Ba15CaTi24O64 (Cm) | r2SCAN | density: 4.77 g/cm³ | energy above competing phases: 78 meV/atom | cohesive energy: 6.45 eV/atom
Y7ScO12 (C2/c, no. 15) | r²SCAN+rVV10 | density: 4.95 g/cm³ | energy above competing phases: 14 meV/atom | cohesive energy: 7.35 eV/atom